DFT results

Ca<sub>3</sub>Ag<sub>3</sub>As<sub>2</sub>Sb (P31m) by optB88-vdW -> calculated widest gap near the Fermi level 0.250 eV, calculated gap between filled and empty levels 0.250 eV
ordered Ge<sub>0.75</sub>Si<sub>0.25</sub> (Pmc2<sub>1</sub>), (010) surface plane, 13.7 Å film, hydrogen-capped by r2SCAN -> electron affinity 3.5 eV